* Ba3Al2Bi4 [C2/m, monoclinic]: MS0 (remark: doubtful: it includes the strain energy of another functional's geometry) E_form -0.63 eV/atom
* CaNi3Sb2 [C2/m]: hybrid DFT (HSE06) (remark: doubtful: it includes the strain energy of another functional's geometry) E_form -0.42 eV/atom
* Rh2S3 [Pbcn]: MACE-MPA-0 (machine-learned potential) E_form -0.44 eV/atom; vs lab value: formation enthalpy -262.8 kJ/mol (298 K)
* Ti2VSi2 [P4/mbm]: vdW-DF2 (remark: doubtful: it includes the strain energy of another functional's geometry) E_form -0.43 eV/atom